DFT results

- (101) ScSF surface in P4_2/mmc, #131: r2SCAN meta-GGA IP 6.81 eV
- VW6MnZn8Al16 in Pm, #6: r²SCAN+rVV10 V/N 14.4 Å3/atom